According to WC, Zr2HfIn3 [P4/mmm] has an electronic density of states near the Fermi level (within about 0.2 eV) of 0.641 states/eV per atom.
At the r²SCAN level, Ge11Si5 [P3m1] shows a V/N of 22 A^3/atom.
According to PBEsol, SrMgAu5 [I-4m2] (remark: without LO-TO splitting) has a highest-frequency Γ mode without LO–TO splitting of 284 1/cm.
At the PBEsol level, Sr2RuGaN [P4/mmm] shows an E_f of -0.4 eV per atom.